Crystal; Space group; Method; Lowest optical phonon at the zone centre (negative if imaginary) [cm⁻¹]
In4GaPSb4; R3m, rhombohedral; r2SCAN meta-GGA; 27.99